r2SCAN+rVV10 predicts that Im-3m Ta (110) covered by Im-3m K (110) has a work of separation of 1.09 J m-2, a shortest interatomic distance across the interface of 3.34 Å and a V$_{CPD}$ of -2.55 eV.

r2SCAN+rVV10 with HSE06 band edges gives Fd-3m ZnGa$_2$O$_4$ (100) covered by Fm-3m NiO (100) a valence band lineup (NiO measured from ZnGa$_2$O$_4$) of 2.86 eV and a conduction band lineup (NiO measured from ZnGa$_2$O$_4$) of 3.07 eV.